First-principles data

Sr$_3$GeO [Imma] by r2SCAN and r2SCAN+rVV10 -> highest polar longitudinal frequency 360 cm-1
Ba2V2O7 [P-1] by r2SCAN -> electron Frohlich coupling 17.3, hole Frohlich coupling 8.97, mean longitudinal polar phonon 45 meV
SiS2-type beryllium iodide by r2SCAN+rVV10 (remark: without LO-TO splitting) -> highest zone-center phonon frequency 496 cm⁻¹
RhCs$_3$O$_3$ [Cmcm] by r2SCAN+rVV10 -> vibrational free energy (50 K) 36 meV/atom, vibrational free energy (100 K) 29 meV/atom, vibrational free energy (200 K) 4 meV/atom, vibrational free energy (298 K) -32 meV/atom, vibrational free energy (600 K) -181 meV/atom, vibrational free energy (1000 K) -438 meV/atom
RbH$_3$FPO$_4$ [Pna2$_1$] by r2SCAN -> powder d 0.05 pm/V, largest d with pump and harmonic polarised alike 0.07 pm/V, Miller ratio 0.030 pm/V
Ti$_5$PtBa$_6$O$_{18}$ [P3m1], at T = 600 K by r2SCAN -> lattice thermal conductivity (a) 1.6 W/(m K), lattice thermal conductivity (b) 1.6 W/(m K), lattice thermal conductivity (c) 1.6 W/(m K)
AuYO$_3$ [Pbcm], holes by HSE06 + SOC -> Seebeck coefficient at 300 K (doping 1e+18 per cm³) 688 μV/K, Seebeck coefficient at 300 K (doping 1e+19 per cm³) 490 μV/K, Seebeck coefficient at 300 K (doping 1e+20 per cm³) 297 μV/K, Seebeck coefficient at 300 K (doping 1e+21 per cm³) 129 μV/K
In$_4$PdCa [Cmcm] by r2SCAN -> plasma energy 5.3 eV, root mean square Fermi speed 0.90 ×10⁶ m/s, coupling weighted logarithmic mean phonon energy 9.2 meV, coupling weighted root mean square phonon energy 12 meV, lambda times mean square phonon energy 49 meV², phonon energy below which half of lambda lies 9.2 meV
PdS$_2$ (palladium disulfide) [C2/m], electrons by r2SCAN + SOC (remark: The undoped crystal's own electrons and holes change the coefficient by 10 μV/K or more up to 10¹⁹ per cm³ at 300 K, up to 10²⁰ at 600 K and up to 10²⁰ at 900 K, and the second set's often at heavier doping and lower temperature too. Those values hang on the gap, and on giving electrons and holes the same relaxation time. r2SCAN usually makes a gap too narrow. HSE06 gives these bands a gap of 0.84 eV) -> highest power factor over relaxation time (300 K) 18 ×10¹⁰ W/(m K² s), highest power factor over relaxation time (600 K) 53 ×10¹⁰ W/(m K² s), highest power factor over relaxation time (900 K) 88 ×10¹⁰ W/(m K² s)
GaCuSr$_2$O$_3$S [P4/nmm] by r2SCAN + SOC (remark: The undoped crystal's own electrons and holes change the coefficient by 10 μV/K or more up to 10¹⁸ per cm³ at 900 K, and the second set's often at heavier doping and lower temperature too. Those values hang on the gap, and on giving electrons and holes the same relaxation time. r2SCAN usually makes a gap too narrow. HSE06 gives these bands a gap of 2.05 eV) -> undoped conductivity over relaxation time (a, 600 K) 8.4e-05 ×10¹⁸ per Ω m s, undoped conductivity over relaxation time (a, 900 K) 0.0065 ×10¹⁸ per Ω m s, undoped conductivity over relaxation time (c, 600 K) 3.3e-05 ×10¹⁸ per Ω m s, undoped conductivity over relaxation time (c, 900 K) 0.0021 ×10¹⁸ per Ω m s
CoNi$_2$AgF$_8$ [Cmmm] by r2SCAN+U (remark: may be too low, without LO-TO splitting) -> highest phonon frequency 526 cm-1
Ti$_3$NiS$_6$ [R$\bar{3}$] by r2SCAN -> highest mode slope 5.0 cm-1/GPa, highest mode Gruneisen parameter 0.87, least Gruneisen parameter of modes from 50 cm-1 0.83, bulk modulus 67 GPa
SrCl$_2$·2H$_2$O [C2/c] by r2SCAN+rVV10 -> highest mode slope 12.6 cm-1/GPa, highest mode Gruneisen parameter 0.11, least Gruneisen parameter of modes from 50 cm-1 -1.16, bulk modulus 32 GPa
GaBF$_4$ [Pnma], electrons by r2SCAN + SOC -> Seebeck coefficient at 300 K (doping 1e+18 per cm³) -541 μV/K, Seebeck coefficient at 300 K (doping 1e+19 per cm³) -344 μV/K, Seebeck coefficient at 300 K (doping 1e+20 per cm³) -160 μV/K, Seebeck coefficient at 300 K (doping 1e+21 per cm³) -52 μV/K
CdK$_6$O$_4$ [P6$_3$mc], at T = 300 K by r2SCAN -> frequency below which heat is carried (50%) 36 cm-1, frequency below which heat is carried (90%) 95 cm-1
Al$_4$MnZnSe$_8$ [P$\bar{4}$], at T = 600 K by r2SCAN+rVV10 -> cubic forces at classical thermal displacements percent of harmonic 25, four phonon percent of heat carrying phonons scattering 14, tunnelling percent of conductivity 5
BaIrP$_2$O$_8$ [C2/m] by r2SCAN -> net magnetic moment 0.00 μB per atom
ZrP$_2$ (zirconium diphosphide) [Pnma] by r2SCAN -> electron phonon coupling lambda 0.18, three lowest branches share of lambda 14 %, superconducting temperature 0.00 K, superconducting temperature anisotropic 0.00 K, Sommerfeld coefficient with phonon enhancement 0.97 mJ/(K² mol of formula units), states of both spins at Fermi level 0.12 per eV per atom
InCuSrSe$_3$ [P2$_1$/m] by r2SCAN+rVV10 (remark: without LO-TO splitting) -> highest zone-center phonon frequency 204 cm⁻¹
M'-gadolinium tantalate, at T = 600 K by r2SCAN -> frequency below which heat is carried (50%) 66 cm-1, frequency below which heat is carried (90%) 367 cm-1
TiHf$_2$C$_3$ [P$\bar{3}$m1] by r2SCAN -> formation energy -1.01 eV per atom
TiO2-II [Pbcn], at 600 K by r2SCAN -> frequency below which heat is carried (50%) 105 cm-1, frequency below which heat is carried (90%) 355 cm-1
Ag6CoF12 [P-1] by r2SCAN+U -> mean phonon frequency 189 cm-1, Debye temperature of the mean phonon frequency 363 K, widest phonon gap 51 cm-1, zero point energy 35.2 meV/atom, isochoric specific heat at 298 K 0.464 J/(g K)
alpha-calcium nitride, at T = 600 K by r2SCAN -> frequency below which heat is carried in 100 nm grains (50%) 71 cm-1, frequency below which heat is carried in 100 nm grains (90%) 189 cm-1
RbCdAuS2 [Pcca], electrons by HSE06 + SOC -> Seebeck coefficient at 900 K (doping 1e+18 per cm³) -592 μV/K, Seebeck coefficient at 900 K (doping 1e+19 per cm³) -395 μV/K, Seebeck coefficient at 900 K (doping 1e+20 per cm³) -209 μV/K, Seebeck coefficient at 900 K (doping 1e+21 per cm³) -74 μV/K
AlSrSiN$_3$ [P2$_1$] by r2SCAN -> rms displacement along one axis at 298 K (Sr) 0.076 Å, rms displacement along one axis at 298 K (Al) 0.057 Å, rms displacement along one axis at 298 K (Si) 0.053 Å, rms displacement along one axis at 298 K (N) 0.069 Å
CrLi$_5$Cl$_8$ [Cmmm] by r2SCAN+U -> mean on site force constant (Li) 26 N/m, mean on site force constant (Cr) 230 N/m, mean on site force constant (Cl) 71 N/m
GaSiS$_3$ [P$\bar{3}$1m], at T = 600 K by r2SCAN+rVV10 -> median speed (heat carriers along the worst direction) 2.3 km/s, median lifetime (heat carriers along the worst direction) 18 ps
CuMg₂TeO₆ [P1] by r2SCAN and HSE06 -> highest polar longitudinal frequency 775 cm-1
BaPr₂PdO₅ [P4/mbm] by r2SCAN (remark: 4f levels left out) -> energy above hull 0.0 meV/atom, density 7.28 g/cm³
hexagonal gallium(III) sulfide [P6$_1$] by r2SCAN -> electronic permittivity 5.47, ionic permittivity 3.82, refractive index 2.34, birefringence 0.031, reflectance below the gap 0.161, electronic polarisability 15.7 Å³ per formula unit [lab value: Ga2S3 (β, monoclinic, Cc): size of the birefringence 0.0239 (single crystal); Ga2S3 (γ, F-43m): electronic permittivity 5.8 (298 K, infrared reflectivity)]
ZnSeO$_3$ (zinc selenite) [Pnma], electrons by r2SCAN + SOC -> Seebeck coefficient at 600 K (doping 1e+18 per cm³) -690 μV/K, Seebeck coefficient at 600 K (doping 1e+19 per cm³) -492 μV/K, Seebeck coefficient at 600 K (doping 1e+20 per cm³) -298 μV/K, Seebeck coefficient at 600 K (doping 1e+21 per cm³) -128 μV/K